DFT results

Calculations on Al₂GaInS₆ (Cm) with GGA-PBEsol (remark: doubtful) yield a m_e* of 0.18 m₀. With GGA-PBEsol, we obtain for a nanosheet of cadmium chloride a m_e* of 0.45 m₀.